Calculated properties

Calculations on CuP$_{15}$(001) surface (space group No. 14) with r2SCAN yield a surface energy σ of 0.1 J/m2.